{"compound": "Al4C2SeS", "space_group": "I-4", "system": "(102) surface", "method": "r2SCAN meta-GGA", "surface energy [J/m²]": 1.55}